- Al₃GeRu₄ [No. 229]: PBEsol (remark: doubtful: it includes the strain energy of another functional's geometry) energy of mixing from RuGe and RuAl in the Pm-3m structure -39.01 meV/atom